compound & symmetry & system & method & remark & result \\
\hline
monoclinic Ba2LaTaO6 & P21/c, monoclinic & F_O center, site 4e at 0.2 0.0 0.27 & r2SCAN with HSE06 band edges & further charges may be stable & transition level above valence band (+1/0) 4.82 eV; transition level below conduction band (+1/0) 0.27 eV \\
Ba3ZnON2 & P4/mmm & Pm on Ba's site, site 2h at 0.5 0.5 0.28 & r2SCAN with HSE06 band edges & further charges may be stable; 4f levels left out & transition level above valence band (+1/0) 1.29 eV; transition level below conduction band (+1/0) 0.00 eV \\
low quartz (silica) & - & N_O-Ga_Si complex & HSE06 & shallow levels aren't counted & lowest stable charge -2 e \\
orthorhombic Mo2O4(P2O7) & Pnma, orthorhombic & W_Mo center, site 4c at -0.0 0.25 0.22 & r2SCAN with HSE06 band edges & - & transition level above valence band (+1/0) 1.14 eV; transition level below conduction band (+1/0) 3.08 eV \\
cubic Mn3InC (110) surface & Pm-3m, cubic & a half layer of Mn termination above MnInC & r2SCAN & - & work function 3.99 eV \\
L10-ordered MnGa & - & neutral V_Mn center, Mn-rich & r2SCAN & - & formation energy 0.96 eV \\
ScVO4 & Cmcm & Mg on Sc's site & r2SCAN with HSE06 band edges & - & unpaired electrons (charge +1) 0.00; unpaired electrons (charge 0) 1; unpaired electrons (charge -1) 0.00 \\
triclinic K3Ge(OH)S3·H2O & P-1, triclinic & Al_Ge center, in equilibrium with the phases into which the crystal would decompose & r2SCAN with HSE06 band edges & further charges may be stable & formation energy with Fermi level in mid gap 2.23 eV \\
NaPrTe2 & Fd-3m & interstitial Te & HSE06 & 4f levels left out & transition level above valence band (+2/0) 0.41 eV; transition level below conduction band (+2/0) 1.21 eV \\
Ti2CS & P63/mmc & (0001) surface, ending in half a plane of S over Ti & r2SCAN & - & surface energy 1.72 J/m2 \\
orthorhombic calcium azide (001) surface & Fddd, orthorhombic & a half layer of N termination above Ca, from the bulk band edges & HSE06 & - & electron affinity 3.41 eV \\
tetragonal MgHgCd2S4 (110) surface & I-42m, tetragonal & Cd2S2 termination above MgHgS2, from the bulk band edges & r2SCAN+rVV10 & - & electron affinity 4.76 eV \\
tetragonal LaAu2Si2 (001) surface & I4/mmm, tetragonal & a half layer of La termination above Si & r2SCAN & - & tensile surface stress averaged over directions 0.2 N/m \\
vanadium aluminum carbide MAX phase (10-11) surface & P63/mmc, hexagonal & Al termination above V & r2SCAN & - & work function 4.25 eV \\
tetragonal LaFe2Si2 (101) surface & I4/mmm, tetragonal & a half layer of La termination above Fe & r2SCAN & - & work function 2.94 eV \\
Cu3As0.125Sb0.875Se4 & I-42m & random alloy & r2SCAN & - & formation energy -0.23 eV/atom \\